PbBiO2F (P21/m)
functional: SevenNet-l3i5 (machine-learned potential)
remark: without LO-TO splitting
highest zone-center phonon: 443 cm⁻¹

rhombohedral intermetallic Mg4NiCu2 (R-3m, no. 166)
functional: SevenNet-l3i5 (machine-learned potential)
remark: without LO-TO splitting
highest zone-center phonon: 263 cm⁻¹

HfTaGaC (P-3m1)
functional: SevenNet-0 (machine-learned potential)
remark: without LO-TO splitting
highest zone-center phonon: 571 cm⁻¹

rhombohedral intermetallic Sc4Rh2NiGa (R-3m, no. 166)
functional: GGA-PBEsol
remark: without LO-TO splitting
highest zone-center phonon: 257 cm⁻¹

trigonal K2AgVCl6 (potassium silver vanadium chloride) (P-3m1, no. 164)
functional: SevenNet-0 (machine-learned potential)
remark: without LO-TO splitting
highest zone-center phonon: 273 cm⁻¹

triclinic intermetallic Ti4Ir3 (P-1, no. 2)
functional: MACE-MPA-0 (machine-learned potential)
remark: doubtful; without LO-TO splitting
highest zone-center phonon: 275 cm⁻¹

hexagonal intermetallic Sc2AuAl3 (P63/mmc, no. 194)
functional: PET-OMAD-S (machine-learned potential)
remark: without LO-TO splitting
highest zone-center phonon: 442 cm⁻¹

tetragonal intermetallic MgSc3Au2 (P4/mmm, no. 123)
functional: GGA-PBEsol
remark: without LO-TO splitting
highest zone-center phonon: 270 cm⁻¹

hexagonal intermetallic Ca2Mg3Ag (P63/mmc, no. 194)
functional: GGA-PBEsol
remark: without LO-TO splitting
highest zone-center phonon: 300 cm⁻¹

rhombohedral Hf6NO (R-3, no. 148)
functional: SevenNet-l3i5 (machine-learned potential)
remark: without LO-TO splitting
highest zone-center phonon: 333 cm⁻¹

trigonal intermetallic Fe2Co2PtNi (P-3m1, no. 164)
functional: GGA-PBEsol
remark: without LO-TO splitting
highest zone-center phonon: 298 cm⁻¹

tetragonal SrRuSi3 (strontium ruthenium silicide) (I4mm, no. 107)
functional: GGA-PBEsol
remark: without LO-TO splitting
highest zone-center phonon: 368 cm⁻¹